Simulation summary

| formula | symmetry | system | method | result |
|---|---|---|---|---|
| Cs10AgAuO4Te2 | I4/mmm | - | DFT-r2SCAN | E_f -1.2 eV per atom |
| Ti4CrAlC2(11-20) surface | P-6m2, No. 187 | thickness t = 7.5 Å | DFT-PBEsol | magnetization M 0.0 μB/atom |